{"compound": "hafnium oxide", "space_group": "Pca21, no. 29", "system": "Sr atom occupying a Hf lattice site paired with an O vacancy defect, charge +1, spin 1/2, on the O site with 3 Hf at a mean 2.10 Å, about C1 symmetry, nucleus: O with 3 Hf at 2.10 to 2.19 Å and 1 O at 2.19 Å, 2.19 Å from the atom with the most spin", "method": "PBEsol on HSE06 geometries", "remark": "this charge is never the stable one; the electron may be partly the host's own", "¹⁷O A_iso [MHz]": -38.8, "¹⁷O dipolar hyperfine coupling T (A∥ = a_iso + 2T) [MHz]": -64.5, "eQV_zz/h at the ¹⁷O nucleus [MHz]": -5.90, "Voronoi spin population of the atom [electrons]": 0.415}
{"compound": "monoclinic zirconia", "space_group": "P21/c, no. 14", "system": "Ta atom occupying a Zr lattice site paired with an interstitial H atom, charge +1, spin 1/2, about C1 symmetry, nucleus: O with 1 H at 1.92 Å, 1 Ta at 2.06 Å and 2 Zr at 2.10 to 2.17 Å, 2.06 Å from the atom with the most spin", "method": "DD-PBE0 on HSE06 geometries", "remark": "this charge is never the stable one", "¹⁷O A_iso [MHz]": 3.80, "¹⁷O dipolar hyperfine coupling T (A∥ = a_iso + 2T) [MHz]": -3.11, "eQV_zz/h at the ¹⁷O nucleus [MHz]": -1.69, "Voronoi spin population of the atom [electrons]": 0.036}
{"compound": "corundum (alumina)", "system": "Zn atom occupying an Al lattice site paired with a Zn atom occupying an Al lattice site, charge 0, spin 1, about Ci symmetry, nucleus: O with 3 Al at 1.85 to 1.93 Å and 1 Zn at 2.10 Å, 2.51 Å from the atom with the most spin, mean of 2 alike", "method": "DD-PBE0 on HSE06 geometries", "remark": "HSE06, which gave the structure, may spread the hole too far", "¹⁷O A_iso [MHz]": -6.23, "¹⁷O dipolar hyperfine coupling T (A∥ = a_iso + 2T) [MHz]": -5.36, "eQV_zz/h at the ¹⁷O nucleus [MHz]": 3.09, "Voronoi spin population of the atom [electrons]": 0.064}
{"compound": "rock-salt magnesium oxide", "system": "Al atom occupying a Mg lattice site paired with a Mg vacancy defect, charge +1, spin 1, about C2v symmetry, nucleus: O with 6 Mg at 2.08 to 2.14 Å, 2.95 Å from the atom with the most spin, mean of 4 alike", "method": "HSE06", "¹⁷O A_iso [MHz]": -1.00, "¹⁷O dipolar hyperfine coupling T (A∥ = a_iso + 2T) [MHz]": -2.36, "eQV_zz/h at the ¹⁷O nucleus [MHz]": -0.64, "asymmetry parameter of the electric-field-gradient (EFG) tensor": 0.62, "Voronoi spin population of the atom [electrons]": 0.025, "site-projected net spin of p character (PAW sphere) [electrons]": 0.023}